Calculated properties

Within r2SCAN with half a core hole, an O atom (neighbours Ga at 1.94 Å (which has 4 O), Zn at 2.07 Å (4 O), In at 2.08 Å (4 O), Zn at 2.18 Å (4 O)) in amorphous InGaZnO4 of low density (4.75 g/cm³) (defect-free, quenched sample 8, 1 eV broadening, energy scale calibrated to ZnO's measured peak) (remark: such values missed their lab check; a learned potential made the glass) is found to have an onset energy of the oxygen K-edge NEXAFS spectrum at the 0.25 Mb level of 531.28 eV, an intensity-weighted mean energy of the O K-edge absorption (528–548 eV) of 538.65 eV, an O K-edge XAS peak position (1st of 2 peaks) of 536.0 eV and an energy of the 2nd of 2 maxima in the oxygen K-edge X-ray absorption spectrum of 541.9 eV.